Simulation summary

α-quartz GeO2 in P3121, #152, complex formed by a F substitutional on O and a Si substitutional on Ge (F(O)–Si(Ge)), charge 0, spin 1/2, about C1 symmetry, nucleus: O with 2 Ge at 1.74 to 1.77 Å, 1.77 Å from the atom with the most spin by DD-PBE0 on HSE06 geometries (remark: this charge is never the stable one) => isotropic hyperfine parameter a for ¹⁷O -85.5 MHz, anisotropic ¹⁷O hyperfine coupling constant b (A∥ = a + 2b) -19.2 MHz, CQ(¹⁷O) -6.87 MHz, local spin population from Voronoi analysis 0.114 electrons
ordered Hf0.5Zr0.5O2 in Pc, #7, complex formed by a La substitutional on Zr and a Ti substitutional on Hf (La(Zr)–Ti(Hf)), polar orthorhombic phase, Hf and Zr in alternate (001) planes, charge -2, spin 1/2, about C1 symmetry, nucleus: O with 1 Ti at 1.92 Å, 1 Hf at 2.03 Å and 1 La at 2.40 Å, 1.92 Å from the atom with the most spin by DD-PBE0 on HSE06 geometries => isotropic hyperfine parameter a for ¹⁷O 4.61 MHz, anisotropic ¹⁷O hyperfine coupling constant b (A∥ = a + 2b) -1.23 MHz, CQ(¹⁷O) 1.14 MHz, local spin population from Voronoi analysis 0.001 electrons
beta-Ga2O3 in C2/m, Ag on Ga's site, charge +1, spin 1/2, on the Ga site with 6 O at a mean 2.00 Å, about C1 symmetry, nucleus: O with 3 Ga at 1.87 to 2.04 Å and 1 Ag at 2.22 Å, 4.36 Å from the atom with the most spin by DD-PBE0 on HSE06 geometries => isotropic hyperfine parameter a for ¹⁷O -50.6 MHz, anisotropic ¹⁷O hyperfine coupling constant b (A∥ = a + 2b) -28.6 MHz, CQ(¹⁷O) -1.91 MHz, local spin population from Voronoi analysis 0.167 electrons
anatase TiO2, complex formed by a Mg substitutional on Ti and an interstitial H atom (Mg(Ti)–H(i)), charge 0, spin 1/2, about Cs symmetry, nucleus: O with 3 Ti at 1.93 to 1.99 Å, 2.71 Å from the atom with the most spin, mean of 2 alike by HSE (remark: this charge is never the stable one) => isotropic hyperfine parameter a for ¹⁷O -9.11 MHz, anisotropic ¹⁷O hyperfine coupling constant b (A∥ = a + 2b) -6.27 MHz, CQ(¹⁷O) -1.21 MHz, EFG asymmetry (Vxx − Vyy)/Vzz 0.73, local spin population from Voronoi analysis 0.035 electrons, s contribution to the site's PAW-sphere spin magnetisation 0.001 electrons